- (Gd, Ta) co-doped monoclinic HfO2 (P21/c) with 12.5% Gd and 12.5% Ta on the cation sites, fully relaxed, single Hf24Gd4Ta4O64 SQS: DFT-r2SCAN (remark: not checked against measurements) mean optical permittivity 4.64
- lanthanum-doped tetragonal HfO2 (space group P42/nmc) with La on 6.25% of its cation sites and compensating vacancies on 1.56% of its O sites, on a (001) polar-phase template at -3% epitaxial strain, in its own energetically favored orientation, one Hf30La2O63 quasirandom configuration: DFT-PBEsol (remark: not checked against measurements; the tetragonal cell is distorted, and is tetragonal only on average) mean optical permittivity 5.17